DFT results

formula & system & theory & remark & activation energy of diffusion [eV] \\
\hline
an extra N atom in amorphous Ta50C25N25 & mean over cells, without zero-point energy & PBEsol on rescaled r2SCAN geometries & not checked against measurements; a most stable site has a host atom moved to another place, and a lower one may have been missed; a cell of the glass isn't fully settled; the settled glass's own saddles weren't calculated, which makes the barrier unsure; leaves out a cell with no converged saddle; exchange with the host's own atoms wasn't searched, and may be easier; for H in metallic glasses such barriers are mostly above the measured ones; a learned potential made the glass & 3.27 \\
one additional Br atom incorporated in an amorphous Ru50Ta50 matrix & in one cell, at the highest saddle of the easiest endless path, with nearby atoms Ru 2.43, Ta 2.49, Ta 2.50, Ru 2.53, Ta 2.62, Ru 2.70, Ru 2.76 Å away, without zero-point energy & RPBE on rescaled r2SCAN geometries & not checked against measurements; a most stable site has a host atom moved to another place, and a lower one may have been missed; for H in metallic glasses such barriers are mostly above the measured ones; a learned potential made the glass & 2.17 \\
one additional F atom incorporated in an amorphous Ta50Si20N30 matrix & single-cell result, rate-determining transition state of the easiest path percolating through the periodic cell, local environment Ta 2.02, Ta 2.27, N 2.36 Å, without zero-point energy & PBEsol on rescaled r2SCAN geometries & not checked against measurements; a most stable site has a host atom moved to another place, and a lower one may have been missed; for H in metallic glasses such barriers are mostly above the measured ones; a learned potential made the glass & 2.67 \\
one additional B atom incorporated in an amorphous Ta36Si14N50 matrix & not ZPE-corrected, mean across cells & RPBE on rescaled r2SCAN geometries & not checked against measurements; the glass itself settled at a site, which makes this unsure; the glass itself settled at a saddle, which makes this unsure; a most stable site has a host atom moved to another place, and a lower one may have been missed; for H in metallic glasses such barriers are mostly above the measured ones; a learned potential made the glass & 2.55 \\
one additional C atom incorporated in an amorphous Ta75Si25 matrix & not ZPE-corrected, mean across cells & PBEsol on rescaled r2SCAN geometries & not checked against measurements; the glass itself settled at a site, which makes this unsure; a most stable site has a host atom moved to another place, and a lower one may have been missed; for H in metallic glasses such barriers are mostly above the measured ones; a learned potential made the glass & 2.58 \\
an extra F atom in amorphous W64B20N16 & in one cell, at the highest saddle of the easiest endless path, with nearby atoms W 2.02, W 2.07, W 2.31, W 2.41 Å away, without zero-point energy & PBEsol on rescaled r2SCAN geometries & not checked against measurements; a cell of the glass isn't fully settled; the settled glass's own saddles weren't calculated, which makes the barrier unsure; a most stable site has a host atom moved to another place, and a lower one may have been missed; an unconverged hop may be higher; for H in metallic glasses such barriers are mostly above the measured ones; a learned potential made the glass & 2.78 \\
one additional Cl atom incorporated in an amorphous W64B20N16 matrix & not ZPE-corrected, mean across cells & RPBE on rescaled r2SCAN geometries & not checked against measurements; a most stable site has a host atom moved to another place, and a lower one may have been missed; an unconverged hop may be higher; leaves out a cell with no converged saddle; for H in metallic glasses such barriers are mostly above the measured ones; a learned potential made the glass & 4.32 \\
one additional Cl atom incorporated in an amorphous Ti35Al15N50 matrix & single cell, highest saddle of the easiest percolating path, neighbours Al 2.14, Ti 2.32, Ti 2.36, Ti 2.63 Å, no ZPE & RPBE on rescaled r2SCAN geometries & not checked against measurements; the glass itself settled at a site, which makes this unsure; the glass itself settled at a saddle, which makes this unsure; a cell of the glass isn't fully settled; the settled glass's own saddles weren't calculated, which makes the barrier unsure; a most stable site has a host atom moved to another place, and a lower one may have been missed; one hop may have a higher saddle; an unconverged hop may be higher; for H in metallic glasses such barriers are mostly above the measured ones; a learned potential made the glass & 3.60 \\
one additional N atom incorporated in an amorphous Ta50N32O18 matrix & single cell, highest saddle along the lowest-barrier percolating path, neighbours Ta at 1.95, 1.96, 2.02, 2.15 Å, no ZPE & DFT (r2SCAN) & not checked against measurements; a site's energy may be too low, if the glass itself settled; a most stable site has a host atom moved to another place, and a lower one may have been missed; exchange with the host's own atoms wasn't searched, and may be easier; for H in metallic glasses such barriers are mostly above the measured ones; a learned potential made the glass & 2.97 \\